Task: estimate the ωB97M-V//ωB97X-D3(BJ) result for the gas-phase dissociation BMe2(CH2tBu)⁺ → BMe2 + CH2tBu⁺ (rearranged) (remark: not checked against measurements).
Answer: dissociation energy D_0 1.61 eV

Task: estimate the ωB97M-V//ωB97X-D3(BJ) result for the gas-phase dissociation NHCl2⁻ (in loosely held pieces) → NHCl⁻ + Cl (remark: not checked against measurements).
Answer: dissociation energy D_0 3.07 eV

Task: estimate the ωB97M-V//ωB97X-D3(BJ) result for the gas-phase dissociation SnMe2I⁺ → SnMeI + CH3⁺ (remark: not checked against measurements).
Answer: dissociation energy D_0 4.34 eV

Task: estimate the ωB97M-V//ωB97X-D3(BJ) result for the gas-phase reaction MnF<sub>3</sub>⁻ → MnF<sub>2</sub> + F⁻ (remark: not checked against measurements).
Answer: dissociation energy D_0 3.30 eV

Task: estimate the ωB97M-V//ωB97X-D3(BJ) result for the gas-phase dissociation nBuSH⁺ → nBu⁺ (rearranged) + SH (parent molecule: 1-butanethiol) (remark: not checked against measurements).
Answer: dissociation energy D_0 1.15 eV

Q: What does ωB97M-V//ωB97X-D3(BJ) give for the gas-phase dissociation SnMeI2⁻ → SnMeI + I⁻ (remark: not checked against measurements)?
A: The dissociation energy D_0 is 1.67 eV.

Q: What does ωB97M-V//ωB97X-D3(BJ) give for removal of one neutral oxygen atom from gaseous SOF<sub>3</sub>⁻ to leave SF<sub>3</sub>⁻ (remark: not checked against measurements)?
A: The dissociation energy D_0 is 5.36 eV.

Task: estimate the ωB97M-V//ωB97X-D3(BJ) result for the gas-phase dissociation Hf(OiPr)4⁺ → Hf(OiPr)3 + OiPr⁺ (rearranged) (remark: not checked against measurements).
Answer: dissociation energy D_0 2.09 eV

Q: What does ωB97M-V//ωB97X-D3(BJ) give for the gas-phase dissociation WCl5(OEt)⁻ → WCl4(OEt) + Cl⁻ (remark: not checked against measurements; far from the other functionals)?
A: The dissociation energy D_0 is 2.47 eV.

Task: estimate the ωB97M-V//ωB97X-D3(BJ) result for the gas-phase dissociation GaMe(OMe)2⁻ → Ga(OMe)2⁻ + CH3 (remark: not checked against measurements).
Answer: dissociation energy D_0 1.28 eV

Task: estimate the ωB97M-V//ωB97X-D3(BJ) result for removal of one neutral fluorine atom from gaseous C<sub>3</sub>F<sub>6</sub>⁻ to leave CF<sub>3</sub>CCF<sub>2</sub>⁻ (parent molecule: hexafluoropropene) (remark: not checked against measurements).
Answer: dissociation energy D_0 2.40 eV

Q: What does ωB97M-V//ωB97X-D3(BJ) give for the gas-phase dissociation Rh(EtCp)(CO)2⁻ → Rh(CO)2⁻ + EtCp (remark: not checked against measurements)?
A: The dissociation energy D_0 is 2.34 eV.